Computed values

Within DFT-PBEsol, Hf0.5Zr0.5O2 (polar orthorhombic Pca2₁) doped with Lu on 6.25% of the cation sublattice and charge-balanced by vacancies on 1.56% of O sites (ε = 0% (biaxial), (111) film, Hf15Zr15Lu2O63 SQS supercell, uniform P reversal, spacer and polar layers trading places) (remark: the same calculation in r2SCAN+rVV10 missed its lab check; real films switch at far lower fields) is found to have an intrinsic coercive field for forward switching, from the steepest slope of the energy path of 10.8 MV/cm and an intrinsic Ec from the steepest slope of the path (backward) of 9.5 MV/cm.
Within r²SCAN+rVV10, polar orthorhombic (Pca21) Hf0.5Zr0.5O2 with Mg on 3.12% of the cation sites and compensating vacancies on 1.56% of the O sites ((001) film at +3% biaxial strain, one quasi-random Zr16Hf15MgO63 cell, uniform polarization reversal with oxygen crossing the cation planes, through Pbcm) (remark: this method missed its lab check; real films switch at far lower fields) is found to have an intrinsic coercive field for forward switching, from the steepest slope of the energy path of 15.0 MV/cm and an intrinsic Ec from the steepest slope of the path (backward) of 14.9 MV/cm.
Within DFT (LDA), ZrO2 (polar orthorhombic, No. 29) doped with Si and Ti on 3.12% and 3.12% of the cation sites respectively (stress-free, single Zr30SiTiO64 special quasirandom structure, collective polarization reversal through the Pbcm intermediate with oxygen crossing the cation planes) (remark: the same calculation in r2SCAN+rVV10 missed its lab check; the polar phase is strongly distorted; real films switch at far lower fields) is found to have an intrinsic coercive field for forward switching, from the steepest slope of the energy path of 24.8 MV/cm and an intrinsic Ec from the steepest slope of the path (backward) of 13.7 MV/cm.
HfO2 (polar orthorhombic, No. 29) doped with Sc and W on 12.5% and 6.25% of the cation sites respectively (stress-free, one SQS (Hf26Sc4W2O64), homogeneous switching, polar layers become spacers and spacers become polar) was studied in r²SCAN+rVV10 (remark: this method missed its lab check; another path to the same state is lower; real films switch at far lower fields), where its intrinsic coercive field for forward switching, from the steepest slope of the energy path equals 11.5 MV/cm and its intrinsic Ec from the steepest slope of the path (backward) equals 14.4 MV/cm.
wurtzite AlN with As on 8.33% of the anion sites (stress-free, Al48N44As4 cell, uniform polarization reversal through the layered hexagonal structure) was studied in DFT (LDA) (remark: the same calculation in r2SCAN+rVV10 missed its lab check; real films switch at far lower fields), where its intrinsic coercive field for forward switching, from the steepest slope of the energy path equals 59.3 MV/cm and its intrinsic Ec from the steepest slope of the path (backward) equals 59.3 MV/cm.
wurtzite AlN alloyed with Zn and Zr at 8.33% and 8.33% of the cation sites, respectively (uniform switching path through layered-hexagonal, (0001) film, ε_biax = +2%, one quasirandom Al40Zn4Zr4N48 cell) was studied in DFT-r2SCAN (remark: the same calculation in r2SCAN+rVV10 missed its lab check; real films switch at far lower fields), where its intrinsic coercive field for forward switching, from the steepest slope of the energy path equals 23.4 MV/cm and its intrinsic Ec from the steepest slope of the path (backward) equals 23.8 MV/cm.
Within DFT-r2SCAN, polar orthorhombic (Pca21) HfO2 with Sc on 6.25% of the cation sites and compensating vacancies on 1.56% of the O sites ((111) film at -2% biaxial strain, one quasi-random Hf30Sc2O63 cell, uniform polarization reversal through the tetragonal structure) (remark: the same calculation in r2SCAN+rVV10 missed its lab check; the tetragonal structure is no minimum here, so the path may pass by others; real films switch at far lower fields) is found to have an intrinsic coercive field for forward switching, from the steepest slope of the energy path of 13.6 MV/cm and an intrinsic Ec from the steepest slope of the path (backward) of 11.6 MV/cm.
polar orthorhombic Hf0.5Zr0.5O2 (space group 29) with a cation-site Ti fraction of 12.5% (ε = 0% (biaxial), (111) film, Hf14Zr14Ti4O64 SQS supercell, uniform P reversal, oxygen moving across the cation planes via a Pbcm structure) was studied in DFT-PBEsol (remark: the same calculation in r2SCAN+rVV10 missed its lab check; real films switch at far lower fields), where its intrinsic coercive field for forward switching, from the steepest slope of the energy path equals 13.8 MV/cm and its intrinsic Ec from the steepest slope of the path (backward) equals 14.5 MV/cm.
polar orthorhombic (Pca21) HfO2 with Si on 3.12% of the cation sites and Sn on 3.12% of the cation sites (stress-free, one quasi-random Hf30SiSnO64 cell, uniform polarization reversal with oxygen crossing the cation planes, through Pbcm) was studied in DFT-r2SCAN (remark: the same calculation in r2SCAN+rVV10 missed its lab check; real films switch at far lower fields), where its intrinsic coercive field for forward switching, from the steepest slope of the energy path equals 20.7 MV/cm and its intrinsic Ec from the steepest slope of the path (backward) equals 21.0 MV/cm.
Within DFT (LDA), Hf0.5Zr0.5O2 (polar orthorhombic, No. 29) doped with Al and Ta on 6.25% and 6.25% of the cation sites respectively (0% biaxially strained (001) film, disorder represented by a single Hf14Zr14Al2Ta2O64 SQS, concerted polarization flip along the tetragonal pathway) (remark: the same calculation in r2SCAN+rVV10 missed its lab check; the tetragonal structure is distorted; real films switch at far lower fields) is found to have an intrinsic coercive field for forward switching, from the steepest slope of the energy path of 11.3 MV/cm and an intrinsic Ec from the steepest slope of the path (backward) of 12.3 MV/cm.
Within DFT (LDA), polar orthorhombic (Pca21) Hf0.5Zr0.5O2 with Y on 6.25% of the cation sites and Ta on 6.25% of the cation sites ((001) film at +2% biaxial strain, one quasi-random Hf14Zr14Y2Ta2O64 cell, uniform polarization reversal with oxygen crossing the cation planes, through Pbcm) (remark: the same calculation in r2SCAN+rVV10 missed its lab check; real films switch at far lower fields) is found to have an intrinsic coercive field for forward switching, from the steepest slope of the energy path of 15.1 MV/cm and an intrinsic Ec from the steepest slope of the path (backward) of 15.3 MV/cm.
Hf0.75Zr0.25O2 (polar orthorhombic Pca2₁) doped with La on 6.25% of the cation sublattice and charge-balanced by vacancies on 1.56% of O sites (stress-free, one SQS (Hf23Zr7La2O63), homogeneous switching, polar layers become spacers and spacers become polar) was studied in DFT-PBEsol (remark: the same calculation in r2SCAN+rVV10 missed its lab check; real films switch at far lower fields), where its intrinsic coercive field for forward switching, from the steepest slope of the energy path equals 11.4 MV/cm and its intrinsic Ec from the steepest slope of the path (backward) equals 5.8 MV/cm.
Within DFT-r2SCAN, polar orthorhombic HfO2 (space group 29) with a cation-site Ce fraction of 6.25% (ε = +3% (biaxial), (001) film, Hf30Ce2O64 SQS supercell, uniform P reversal, spacer and polar layers trading places) (remark: the same calculation in r2SCAN+rVV10 missed its lab check; real films switch at far lower fields) is found to have an intrinsic coercive field for forward switching, from the steepest slope of the energy path of 24.3 MV/cm and an intrinsic Ec from the steepest slope of the path (backward) of 26.6 MV/cm.
wurtzite GaN alloyed with Ca and Ge at 4.17% and 4.17% of the cation sites, respectively (zero stress, single Ga44Ca2Ge2N48 SQS, homogeneous polarization switching via the nonpolar h-BN-like phase) was studied in DFT-r2SCAN (remark: the same calculation in r2SCAN+rVV10 missed its lab check; real films switch at far lower fields), where its intrinsic coercive field for forward switching, from the steepest slope of the energy path equals 40.5 MV/cm and its intrinsic Ec from the steepest slope of the path (backward) equals 40.7 MV/cm.
Within r²SCAN+rVV10, polar orthorhombic (Pca21) ZrO2 with Lu on 6.25% of the cation sites and compensating vacancies on 1.56% of the O sites ((001) film at +2% biaxial strain, one quasi-random Zr30Lu2O63 cell, uniform polarization reversal with the polar and spacer layers swapping roles) (remark: this method missed its lab check; the path passes a structure below both polar states; real films switch at far lower fields) is found to have an intrinsic coercive field for forward switching, from the steepest slope of the energy path of 18.1 MV/cm and an intrinsic Ec from the steepest slope of the path (backward) of 22.2 MV/cm.
Within r²SCAN+rVV10, Hf0.75Zr0.25O2 (polar orthorhombic Pca2₁) doped with Sc on 12.5% of the cation sublattice and charge-balanced by vacancies on 3.12% of O sites (stress-free, one SQS (Hf21Zr7Sc4O62), homogeneous switching, polar layers become spacers and spacers become polar) (remark: this method missed its lab check; real films switch at far lower fields) is found to have an intrinsic coercive field for forward switching, from the steepest slope of the energy path of 7.5 MV/cm and an intrinsic Ec from the steepest slope of the path (backward) of 5.7 MV/cm.